Calculated properties

rVV10 gives Er substituting for Mo in 2H-MoS2 [P63/mmc] (1 in 8) a lattice constant a of 3.289 Å, a lattice constant c of 12.30 Å, a mean distance from the doped site to its 6 nearest neighbours of 2.601 Å and a change in volume per atom of 3.594 %.